Computed values

VHf2Nb3GeSi2 (space group Amm2) by optPBE-vdW (remark: doubtful: it includes the strain energy of another functional's geometry) → energy of mixing from Nb3Hf3GeSi2 and Nb3V3GeSi2 in the P-62m structure 11.46 meV/atom